First-principles data

At the HSE06 hybrid DFT level, Na3VOS3 (space group Pnma) shows an electronic part of the relative permittivity (εel) of 3.71, a n of 1.92, a birefringence of 0.242, a sub-bandgap reflectance of 0.100 and an electronic polarizability volume of 19.0 Å³ per formula unit. At the r2SCAN+U and HSE06 level, maricite sodium iron phosphate shows an electronic part of the relative permittivity (εel) of 2.86, a lattice contribution to the static dielectric constant of 7.60, a n of 1.69, a birefringence of 0.023, a sub-bandgap reflectance of 0.066 and an electronic polarizability volume of 7.10 Å³ per formula unit. Measurements on NaFePO4 (Pnma) find a refractive index of 1.695 (maricite, at 589 nm). According to r2SCAN and r2SCAN+rVV10, CsSnS3 (space group P-1) has an electronic part of the relative permittivity (εel) of 4.69, a lattice contribution to the static dielectric constant of 3.88, a n of 2.17, a birefringence of 0.413, a sub-bandgap reflectance of 0.136 and an electronic polarizability volume of 19.9 Å³ per formula unit. According to HSE06 hybrid DFT, AgGeF5 (space group C2/c) has an electronic part of the relative permittivity (εel) of 2.20, a n of 1.48, a birefringence of 0.011, a sub-bandgap reflectance of 0.038 and an electronic polarizability volume of 6.77 Å³ per formula unit. According to r2SCAN+U+rVV10 and HSE06, MgCr2F12 (space group P-1) has an electronic part of the relative permittivity (εel) of 2.60, a lattice contribution to the static dielectric constant of 2.72, a n of 1.61, a birefringence of 0.022, a sub-bandgap reflectance of 0.055 and an electronic polarizability volume of 14.6 Å³ per formula unit. According to r2SCAN meta-GGA, YAl7N8 (space group Cm) has an electronic part of the relative permittivity (εel) of 4.62, a lattice contribution to the static dielectric constant of 4.71, a n of 2.15, a birefringence of 0.024, a sub-bandgap reflectance of 0.133 and an electronic polarizability volume of 23.6 Å³ per formula unit. According to r2SCAN meta-GGA, RbY(SeO3)2 (space group Pnma) has an electronic part of the relative permittivity (εel) of 2.93, a lattice contribution to the static dielectric constant of 5.02, a n of 1.71, a birefringence of 0.106, a sub-bandgap reflectance of 0.069 and an electronic polarizability volume of 16.5 Å³ per formula unit. According to r2SCAN meta-GGA, SrCuGaF6 (space group C2) has an electronic part of the relative permittivity (εel) of 2.33, a n of 1.53, a birefringence of 0.057, a sub-bandgap reflectance of 0.043, an electronic polarizability volume of 9.49 Å³ per formula unit and a wavenumber of the highest-lying longitudinal polar phonon of 558 cm⁻¹. At the r2SCAN and r2SCAN+rVV10 level, KYS2 (space group R-3m) shows an electronic part of the relative permittivity (εel) of 4.46, a lattice contribution to the static dielectric constant of 6.14, a n of 2.11, a birefringence of 0.244, a sub-bandgap reflectance of 0.128 and an electronic polarizability volume of 13.0 Å³ per formula unit. According to r2SCAN meta-GGA, Cs2HgF4 (space group I4/mmm) has an electronic part of the relative permittivity (εel) of 2.55, a lattice contribution to the static dielectric constant of 7.83, a n of 1.60, a birefringence of 0.024, a sub-bandgap reflectance of 0.053 and an electronic polarizability volume of 12.8 Å³ per formula unit. According to HSE06 hybrid DFT, NiV2O6 (nickel metavanadate) (space group C2/c) has an electronic part of the relative permittivity (εel) of 4.09, a n of 2.02, a birefringence of 0.090, a sub-bandgap reflectance of 0.114 and an electronic polarizability volume of 14.3 Å³ per formula unit. At the r2SCAN meta-GGA level, Ag3SbS4 (space group I-42m) shows an electronic part of the relative permittivity (εel) of 8.63, a lattice contribution to the static dielectric constant of 2.71, a n of 2.94, a birefringence of 0.042, a sub-bandgap reflectance of 0.242 and an electronic polarizability volume of 33.3 Å³ per formula unit. According to HSE06 hybrid DFT, La5Y11O24 (space group P1) has an electronic part of the relative permittivity (εel) of 3.63, a n of 1.90, a birefringence of 0.004, a sub-bandgap reflectance of 0.097 and an electronic polarizability volume of 71.2 Å³ per formula unit. According to HSE06 hybrid DFT, AgRh2F12 (space group P-1) has an electronic part of the relative permittivity (εel) of 3.39, a n of 1.84, a birefringence of 0.135, a sub-bandgap reflectance of 0.088 and an electronic polarizability volume of 20.8 Å³ per formula unit. At the HSE06 hybrid DFT level, SrCaZnAsP (space group Cmc2_1) shows an electronic part of the relative permittivity (εel) of 8.31, a n of 2.88, a birefringence of 0.060, a sub-bandgap reflectance of 0.235 and an electronic polarizability volume of 20.4 Å³ per formula unit. According to r2SCAN+U and HSE06, Zn2NiTeO6 (space group C2/c) has an electronic part of the relative permittivity (εel) of 4.06, a lattice contribution to the static dielectric constant of 8.36, a n of 2.02, a birefringence of 0.074, a sub-bandgap reflectance of 0.113 and an electronic polarizability volume of 13.1 Å³ per formula unit. At the HSE06 hybrid DFT level, CsLuCdTe3 (space group Cmcm) shows an electronic part of the relative permittivity (εel) of 5.94, a n of 2.44, a birefringence of 0.399, a sub-bandgap reflectance of 0.175 and an electronic polarizability volume of 32.2 Å³ per formula unit. At the HSE06 hybrid DFT level, Ca2CuZn2P3 (space group P6_3/mmc) shows an electronic part of the relative permittivity (εel) of 9.32, a n of 3.05, a birefringence of 0.122, a sub-bandgap reflectance of 0.257 and an electronic polarizability volume of 26.3 Å³ per formula unit. According to HSE06 hybrid DFT, SrTiV2O8 (space group C2/m) has an electronic part of the relative permittivity (εel) of 3.91, a n of 1.98, a birefringence of 0.142, a sub-bandgap reflectance of 0.108 and an electronic polarizability volume of 20.2 Å³ per formula unit. According to HSE06 hybrid DFT, ScInO3 (space group Pnma) has an electronic part of the relative permittivity (εel) of 4.19, a n of 2.05, a birefringence of 0.044, a sub-bandgap reflectance of 0.118 and an electronic polarizability volume of 7.34 Å³ per formula unit. At the r2SCAN and r2SCAN+rVV10 level, Ag3VS4 (space group P-43m) shows an electronic part of the relative permittivity (εel) of 5.48, a lattice contribution to the static dielectric constant of 0.47, a n of 2.34, a birefringence of 0.000, a sub-bandgap reflectance of 0.161 and an electronic polarizability volume of 29.7 Å³ per formula unit. According to r2SCAN and r2SCAN+rVV10, BaSr2CaS4 (space group P2/m) has an electronic part of the relative permittivity (εel) of 4.43, a lattice contribution to the static dielectric constant of 7.76, a n of 2.10, a birefringence of 0.004, a sub-bandgap reflectance of 0.127 and an electronic polarizability volume of 28.1 Å³ per formula unit. At the HSE06 hybrid DFT level, BaAgScTe3 (space group P2_1/m) shows an electronic part of the relative permittivity (εel) of 8.10, a n of 2.85, a birefringence of 0.257, a sub-bandgap reflectance of 0.230 and an electronic polarizability volume of 31.2 Å³ per formula unit. According to r2SCAN meta-GGA, SmCuW2O8 (space group P-1) has an electronic part of the relative permittivity (εel) of 5.02, a lattice contribution to the static dielectric constant of 9.22, a n of 2.24, a birefringence of 0.301, a sub-bandgap reflectance of 0.147 and an electronic polarizability volume of 21.3 Å³ per formula unit. According to HSE06 hybrid DFT, NaAlO2 (space group P41212) has an electronic part of the relative permittivity (εel) of 2.41, a n of 1.55, a birefringence of 0.012, a sub-bandgap reflectance of 0.047 and an electronic polarizability volume of 3.80 Å³ per formula unit. In the lab, NaAlO2 (Pna21) shows a refractive index of 1.566 (at 589 nm). According to r2SCAN and r2SCAN+rVV10, BaAg2SiSe4 (space group I222) has an electronic part of the relative permittivity (εel) of 6.61, a lattice contribution to the static dielectric constant of 4.99, a n of 2.57, a birefringence of 0.220, a sub-bandgap reflectance of 0.194 and an electronic polarizability volume of 32.1 Å³ per formula unit. According to HSE06 hybrid DFT, Rb2Bi2(SeO3)3F2 (space group Cm) has an electronic part of the relative permittivity (εel) of 3.41, a n of 1.85, a birefringence of 0.116, a sub-bandgap reflectance of 0.088 and an electronic polarizability volume of 32.3 Å³ per formula unit. At the r2SCAN meta-GGA level, Y2AgF7 (space group R-3m) shows an electronic part of the relative permittivity (εel) of 2.44, a lattice contribution to the static dielectric constant of 7.02, a n of 1.56, a birefringence of 0.015, a sub-bandgap reflectance of 0.048 and an electronic polarizability volume of 11.3 Å³ per formula unit. At the r2SCAN and r2SCAN+rVV10 level, SrYScTe4 (space group P2/m) shows an electronic part of the relative permittivity (εel) of 7.85, a lattice contribution to the static dielectric constant of 7.95, a n of 2.80, a birefringence of 0.500, a sub-bandgap reflectance of 0.224 and an electronic polarizability volume of 39.7 Å³ per formula unit. According to r2SCAN meta-GGA, K3NaSi4 (space group P2_1/c) has an electronic part of the relative permittivity (εel) of 5.53, a lattice contribution to the static dielectric constant of 4.31, a n of 2.35, a birefringence of 0.079, a sub-bandgap reflectance of 0.163 and an electronic polarizability volume of 35.3 Å³ per formula unit. At the r2SCAN meta-GGA level, Ga3SiCN3 (space group Pm) shows an electronic part of the relative permittivity (εel) of 5.62, a lattice contribution to the static dielectric constant of 4.44, a n of 2.37, a birefringence of 0.047, a sub-bandgap reflectance of 0.165 and an electronic polarizability volume of 12.8 Å³ per formula unit. At the HSE06 hybrid DFT level, 1T-ZrSe2 (space group P-3m1) shows an electronic part of the relative permittivity (εel) of 9.54, a n of 3.09, a birefringence of 0.901, a sub-bandgap reflectance of 0.261 and an electronic polarizability volume of 13.6 Å³ per formula unit.